{"formula": "copper cadmium aluminum sulfide CuCdAlS3", "sg": "#8", "xc": "PET-MAD-S 1.6 (machine-learned potential)", "remark": "without LO-TO splitting", "top zone-centre optical mode [cm-1]": 456}
{"formula": "intermetallic LaNiIn3", "sg": "#119", "xc": "DFT-r2SCAN", "remark": "without LO-TO splitting", "top zone-centre optical mode [cm-1]": 188}
{"formula": "HfMoSe3Te", "sg": "#156", "xc": "rev-vdW-DF2", "remark": "without LO-TO splitting", "top zone-centre optical mode [cm-1]": 288}
{"formula": "GeMoPdSi", "sg": "#31", "xc": "DFT-r2SCAN", "remark": "without LO-TO splitting", "top zone-centre optical mode [cm-1]": 379}
{"formula": "cesium sodium tantalum oxide Cs2NaTa3O9", "sg": "#164", "xc": "DFT-PBEsol", "remark": "without LO-TO splitting", "top zone-centre optical mode [cm-1]": 829}
{"formula": "intermetallic SrLiBi", "sg": "#187", "xc": "AM05", "remark": "without LO-TO splitting", "top zone-centre optical mode [cm-1]": 364}
{"formula": "PtAu5", "sg": "Cmmm", "case": "-2.4% biaxial strain in the (100) plane", "xc": "EAM (force field)", "remark": "without LO-TO splitting", "top zone-centre optical mode [cm-1]": 134}
{"formula": "LaNRu2Si2", "sg": "#139", "xc": "DFT-HSE06", "remark": "without LO-TO splitting", "top zone-centre optical mode [cm-1]": 982}